Calculated properties

* NbBiO$_{4}$ [No. 2]: DFT-r2SCAN mass per unit volume 7.36 g/cm^3, decomposition energy (negative if stable) 7 meV per atom, energy of cohesion 5.62 eV atom⁻¹; vs observed: NbBiO4 (phase not stated): density = 7.297 g/cm³ (from XRD lattice parameters)
* GaNaO$_{2}$ [No. 166]: r²SCAN+rVV10 mass per unit volume 5.12 g/cm^3, decomposition energy (negative if stable) -115 meV per atom, energy of cohesion 4.57 eV atom⁻¹; vs observed: GaNaO2 (β-NaFeO2 type, Pna21): density = 3.91 g/cm³